Simulation summary

- rutile TiO2 (space group P42/mnm), interstitial H, charge 0, spin 1/2, about C1 symmetry, nucleus: Ti with 6 O at 1.97 to 2.12 Å, with the most spin: DD-PBE0 on HSE06 geometries (remark: hardly checked against measurements for such a metal; the orbital term is left out, and may be large) axial ⁴⁷Ti hyperfine coupling b (A∥ = a + 2b) 11.3 MHz
- 4H-SiC, Si-site Ti, 4H polytype, charge -1, spin 1/2, on the quasi-cubic site of Si, about C1 symmetry, nucleus: Ti with 4 C at 2.02 to 2.12 Å, part of the defect and with the most spin: DD-PBE0 on HSE06 geometries (remark: transition-metal guests' couplings missed their lab check; not fully relaxed; sensitive to the k-mesh; the orbital term is left out, and may be large) axial ⁴⁷Ti hyperfine coupling b (A∥ = a + 2b) 12.0 MHz
- monoclinic HfO$_{2}$, Ti interstitial defect, charge +3, spin 1/2, about C1 symmetry, nucleus: Ti with 6 O at 1.89 to 2.67 Å and 2 Hf at 2.57 to 2.69 Å, part of the defect and with the most spin: PBEsol on HSE06 geometries (remark: transition-metal guests' couplings missed their lab check; the orbital term is left out, and may be large) axial ⁴⁷Ti hyperfine coupling b (A∥ = a + 2b) 9.24 MHz
- beta-Si$_{3}$N$_{4}$ (space group No. 176), complex formed by Si-site Ti and a H interstitial defect, charge 0, spin 1/2, about Cs symmetry, nucleus: Ti with 5 N at 1.91 to 2.54 Å and 1 H at 2.32 Å, part of the defect and with the most spin: r2SCAN on HSE06 geometries (remark: transition-metal guests' couplings missed their lab check; the orbital term is left out, and may be large; in a test radical the isotropic part was over 25% off the all-electron value) axial ⁴⁷Ti hyperfine coupling b (A∥ = a + 2b) 11.9 MHz